First-principles data

CsGeBrCl2 in P31, no. 144 was studied in r2SCAN+rVV10, where its net magnetic moment μ equals 0.0 μB/atom.
Na3Al(PO4)2 in C2/c, no. 15 was studied in r²SCAN, where its net magnetic moment μ equals 0.0 μB/atom.
Cr2S3 (chromium sesquisulfide) in R-3c, no. 167 was studied in r2SCAN+rVV10, where its net magnetic moment μ equals 1.2 μB/atom.
Within r²SCAN, Ta5NiH4 in P-4m2, no. 115 (remark: the magnetic order is undecided) is found to have a net magnetic moment μ of 0.1 μB/atom.
Within PBEsol, SrPd2Ga in R-3m, no. 166 is found to have a net magnetic moment μ of 0.0 μB/atom.
Within r²SCAN, BeSb2 in C2221, no. 20 is found to have a net magnetic moment μ of 0.0 μB/atom.
Within r²SCAN, filled beta-Mn-type Mo3Re2C is found to have a net magnetic moment μ of 0.0 μB/atom.
KPd2Se3 in R-3m, no. 166 was studied in r2SCAN+rVV10, where its net magnetic moment μ equals 0.0 μB/atom.
Ca5Mg2F12 in P-1, no. 2 was studied in r²SCAN, where its net magnetic moment μ equals 0.0 μB/atom.
Within PBEsol, Mg2Ti2CO3 in R-3m, no. 166 is found to have a net magnetic moment μ of 0.0 μB/atom.
Within r²SCAN, VReCo2B2 in Pmn21, no. 31 is found to have a net magnetic moment μ of 0.0 μB/atom.
Li2ZnSi in F-43m, no. 216 was studied in LAK, where its net magnetic moment μ equals 0.0 μB/atom.
Within r2SCAN+rVV10, Sb2As2Se5I2 in P2, no. 3 is found to have a net magnetic moment μ of 0.0 μB/atom.
Within r²SCAN, KCu3S2 in C2/m, no. 12 is found to have a net magnetic moment μ of 0.0 μB/atom.
Li6HgBi in R-3m, no. 166 was studied in PBEsol, where its net magnetic moment μ equals 0.0 μB/atom.
HfTaNb4 in P4/mmm was studied in r²SCAN, where its net magnetic moment μ equals 0.0 μB/atom.
LiAu2Sn in Pmmn, no. 59 was studied in r²SCAN, where its net magnetic moment μ equals 0.0 μB/atom.
NaCoP2S6 in P312, no. 149 was studied in r2SCAN+rVV10, where its net magnetic moment μ equals 0.0 μB/atom.
NaAuBi in F-43m was studied in r²SCAN, where its net magnetic moment μ equals 0.0 μB/atom.
L12 yttrium trialuminide was studied in PBE, where its net magnetic moment μ equals 0.0 μB/atom.
Within r²SCAN, LuCuTeSe in P21/m is found to have a net magnetic moment μ of 0.0 μB/atom.
Nd3AgSiS7 in P63, no. 173 was studied in r2SCAN+rVV10 (remark: 4f moments left out), where its net magnetic moment μ equals 0.0 μB/atom.
LuPd4Al4 in P4/mmm was studied in PBE, where its net magnetic moment μ equals 0.0 μB/atom.
CaMg2Si2 in P4/mmm, no. 123 was studied in r²SCAN, where its net magnetic moment μ equals 0.0 μB/atom.
ZnSO4 (zinc sulphate) in Cmcm, no. 63 was studied in r2SCAN+rVV10, where its net magnetic moment μ equals 0.0 μB/atom.
Within r²SCAN, Bi2SiO5 (bismuth metasilicate) in Cmcm, no. 63 is found to have a net magnetic moment μ of 0.0 μB/atom.
Within r²SCAN, Ca2Ta2O7 (calcium pyrotantalate) in P21, no. 4 is found to have a net magnetic moment μ of 0.0 μB/atom.
NaSc2BF2 in P-3m1 was studied in r²SCAN, where its net magnetic moment μ equals 0.0 μB/atom.
Within r²SCAN, Hf3HgB4 in R-3m is found to have a net magnetic moment μ of 0.0 μB/atom.
Within r²SCAN, WBeB in P-6m2, no. 187 is found to have a net magnetic moment μ of 0.0 μB/atom.
Within PBEsol, NaSbF6 (sodium hexafluoroantimonate) in P312, no. 149 is found to have a net magnetic moment μ of 0.0 μB/atom.
AuSb7Te2 in R-3m, no. 166 was studied in PBEsol, where its net magnetic moment μ equals 0.0 μB/atom.